Calculated properties

Compound	Case	Method	Remark	Isotropic hyperfine coupling constant of ⁶⁷Zn [MHz]	⁶⁷Zn anisotropic hyperfine constant b (A∥ = a + 2b) [MHz]
zinc monoxide	(Li_{Zn} + V_{Zn}) complex, charge -2, spin 1/2, about C1 symmetry, nucleus: Zn with 4 O at 1.93 to 1.98 Å, 1.97 Å from the atom with the most spin	PBEsol on HSE06 geometries	the isotropic part lacks core polarization	-19.4	3.31